DFT results

hexagonal InGaO3 (P6_3/mmc)
functional: GGA-PBEsol
lowest optical phonon at the zone centre (negative if imaginary): 82.21 cm⁻¹

ordered AlAs0.5Sb0.5 (R3m), +2.4% equibiaxial strain in (10-10)
functional: SevenNet-0 (machine-learned potential)
lowest optical phonon at the zone centre (negative if imaginary): 65.75 cm⁻¹

Fe2 Ni3 Pt3 (P4mm)
functional: EAM (force field)
lowest optical phonon at the zone centre (negative if imaginary): 93.34 cm⁻¹

ordered W0.75Mo0.25S2 (P-6m2), under uniaxial strain of +1% in the [1-100] direction
functional: PBE+D3(BJ)
lowest optical phonon at the zone centre (negative if imaginary): 20.07 cm⁻¹

GeSSe (P3m1)
functional: rVV10
lowest optical phonon at the zone centre (negative if imaginary): 103.4 cm⁻¹

2H-gold, +0.8% equibiaxial strain in (11-20)
functional: GGA-PBE
lowest optical phonon at the zone centre (negative if imaginary): 33.86 cm⁻¹

ZrCoP (F-43m)
functional: GGA-PBE
lowest optical phonon at the zone centre (negative if imaginary): 254.6 cm⁻¹
mean electronic relative permittivity: 17.71
long-wavelength refractive index (mean over directions): 4.208
birefringence (extraordinary less ordinary index): 0.000

Al2 As1 Bi1 (P3m1), fixed Al2AsSb cell
functional: PET-OMat-S (machine-learned potential)
lowest optical phonon at the zone centre (negative if imaginary): 42.70 cm⁻¹

Ca3 In1 (Fm-3m), +1.5% equibiaxial strain in (111)
functional: GGA-PBEsol
lowest optical phonon at the zone centre (negative if imaginary): 76.11 cm⁻¹

Ag8 K1 Y1 (C2/m)
functional: GGA-PBE
lowest optical phonon at the zone centre (negative if imaginary): 13.38 cm⁻¹

Al3GaAs4 (P-43m), -2.25% biaxial strain in the (111) plane, other dimensions held
functional: GGA-PBEsol
lowest optical phonon at the zone centre (negative if imaginary): 71.42 cm⁻¹

B1 Ga1 P2 (R3m)
functional: PET-MAD-S 1.6 (machine-learned potential)
lowest optical phonon at the zone centre (negative if imaginary): 77.39 cm⁻¹

Co1 Ga1 Na2 O4 (C2/m)
functional: GGA-PBEsol
lowest optical phonon at the zone centre (negative if imaginary): 179.4 cm⁻¹

magnesium antimonide (Mg3Sb2) (P-3m1)
functional: LAK
lowest optical phonon at the zone centre (negative if imaginary): 74.57 cm⁻¹

CoAl2O4 (Fd-3m), +3.6% biaxial strain in the (001) plane, other dimensions held
functional: PET-OMat-S (machine-learned potential)
lowest optical phonon at the zone centre (negative if imaginary): 171.8 cm⁻¹

Ir1 Mo1 O5 (Amm2)
functional: SevenNet-0 (machine-learned potential)
lowest optical phonon at the zone centre (negative if imaginary): 81.82 cm⁻¹

2H-SnS2 (P-3m1), -0.8% biaxial strain in the (0001) plane
functional: PBE+D3(BJ)
lowest optical phonon at the zone centre (negative if imaginary): 202.7 cm⁻¹
mean electronic relative permittivity: 7.953
experimental value: unstrained SnS2 (P-3m1): electronic permittivity = 7.6 (in the basal plane, infrared reflectivity)

Fe2 Mn2 Ni11 Pd1 (Amm2)
functional: SevenNet-l3i5 (machine-learned potential)
lowest optical phonon at the zone centre (negative if imaginary): 107.0 cm⁻¹

InCu3O2 (R-3m), +2.4% biaxial strain in the (0001) plane
functional: PW91
lowest optical phonon at the zone centre (negative if imaginary): 71.65 cm⁻¹

Al3 N2 P1 (P3m1)
functional: PET-OMat-S (machine-learned potential)
lowest optical phonon at the zone centre (negative if imaginary): 74.45 cm⁻¹

CuAl (P4/mmm)
functional: SevenNet-0 (machine-learned potential)
remark: doubtful: it relaxed to a cell whose proportions differ from the given one's by over 8%
lowest optical phonon at the zone centre (negative if imaginary): 211.1 cm⁻¹

Cd3 Se1 Te2 (P3m1), under uniaxial strain of -3.6% in the [0001] direction
functional: vdW-DF2
lowest optical phonon at the zone centre (negative if imaginary): 14.42 cm⁻¹

AsTaS4 (Cmmm)
functional: GGA-PBE
lowest optical phonon at the zone centre (negative if imaginary): -125.5 cm⁻¹

In2AlSb2As (P3m1)
functional: PET-MAD-S 1.6 (machine-learned potential)
lowest optical phonon at the zone centre (negative if imaginary): 32.57 cm⁻¹